crystal	symmetry	case	theory	remark	E_surf [J m⁻²]	measured
potassium titanium fluoride (K2TiF6)	P-3m1, no. 164	(10-10) surface plane, 14.8 Å film	SevenNet-0 (machine-learned potential)	-	0.20	-
strontium silver antimonide (SrAg4Sb2)	R-3m, no. 166	(10-10) surface plane, 4.1 Å film	r2SCAN meta-GGA	-	0.77	-
zinc telluride (ZnTe)	P63mc, no. 186	(10-10) surface plane, 12.4 Å film	GGA-PBEsol	-	0.56	ZnTe (F-43m): surface energy = 0.56 J/m² ((110) face, fracture energy, fracture experiments)
NiS2	Pnma	(001) surface, 5.5 Å film	GGA-PBE	-	0.25	-
Hf4AuZn intermetallic	C2/m, no. 12	(100) surface plane, 11.4 Å film	GGA-PBEsol	-	2.76	-
Ge2SeTe (010)	Cm, no. 8	6.1 Å film	GGA-PBEsol	-	0.45	-
monoclinic AlGaO3	C2/m	(100) surface, 17.7 Å film	GGA-PBEsol	-	0.56	-
SiGeO4 (010)	Cmmm, no. 65	6.2 Å film	LAK	doubtful: it includes the strain energy of another functional's geometry	1.02	-
strontium copper oxide (SrCu2O3)	Pmmn, no. 59	(100) surface plane, 9.9 Å film	MACE-MPA-0 (machine-learned potential)	doubtful	0.72	-
α-Ti (0001)	P63/mmc, no. 194	9.3 Å film	GGA-PBEsol	doubtful: it includes the strain energy of another functional's geometry	2.25	Ti (P63/mmc): mean surface energy = 1.7 J/m²
PbSnSSe (11-20)	R3m, no. 160	4.2 Å film	r2SCAN meta-GGA	doubtful: it includes the strain energy of another functional's geometry	0.15	-
zirconium titanium oxide (ZrTiO4)	I-4m2, no. 119	(100) surface plane, 3.9 Å film	GGA-PBE	-	0.54	-
Ta	Im-3m	(001) surface, 11.5 Å film	GGA-PBEsol	-	2.79	Ta (Im-3m): mean surface energy = 2.5 J/m² (solid at melting point)
cadmium mercury sulfide (CdHgS2)	Pmn21, no. 31	(100) surface plane, 8.3 Å film	Stillinger-Weber (force field)	-	0.79	-
ZnAl2	P-3m1	(10-10) surface, 12.1 Å film	PW91	doubtful: it includes the strain energy of another functional's geometry	0.76	-
Au (110)	Im-3m, no. 229	7.0 Å film	GGA-PBEsol	doubtful: it includes the strain energy of another functional's geometry	1.13	Au (Fm-3m): mean surface energy = 1.4 J/m² (solid-vapor)